formula; symmetry; theory; result
tetragonal Sr2Pd4As3; I-4m2; r2SCAN meta-GGA; bulk modulus B0 92 GPa
FePt2Zn; I4/mmm; r2SCAN meta-GGA; "plasma frequency 5.69 eV; rms Fermi velocity ⟨v_F²⟩^(1/2) 9.26 ×10⁵ m/s; product of resistivity and mean free path 16.5 ×10⁻¹⁶ Ω m²; ωp,min 5.16 eV; maximum Drude plasma frequency 6.62 eV; ρλ along the most favorable axis 12.4 ×10⁻¹⁶ Ω m²"
cubic Rb2CeUO6; Fm-3m; r2SCAN meta-GGA; "electron effective mass mn* (density of states) 45 m_0; effective DOS Nc (T = 300 K) 7.5e+21 cm^-3; E_CB2 − E_CB1 0.14 eV; valence-band hole effective mass 1.1 m_0; valence-band density-of-states effective mass 3.1 m_0; valence-band effective DOS at 300 K 1.4e+20 cm^-3"
Cu2Au6Ge; C2/m; r2SCAN meta-GGA; "elastic stiffness C44 28.5 GPa; elastic stiffness C55 13.6 GPa; elastic stiffness C66 37.8 GPa; elastic stiffness C15 -7.1 GPa; elastic stiffness C25 2.4 GPa; elastic stiffness C35 -9.9 GPa"
cubic TiCoBeGa; F-43m; r2SCAN meta-GGA; electron effective mass 2.20 m_0
Sr6RhPd; C2/m; r2SCAN+rVV10; "volume-normalised absorption cross-section of a small spherical particle in water over 400–700 nm 44 μm²/μm³; volume-normalised absorption cross-section of a small spherical particle in water over 700–1350 nm 8.3 μm²/μm³"
monoclinic trinickel boride; P21/m; r2SCAN meta-GGA; N(EF) 0.55 per eV per atom
La8RhIn2; C2/m; r2SCAN meta-GGA; "elastic stiffness C11 59.2 GPa; elastic stiffness C12 28.8 GPa; elastic stiffness C13 34.1 GPa; elastic stiffness C22 67.0 GPa; elastic stiffness C23 26.0 GPa; elastic stiffness C33 76.4 GPa"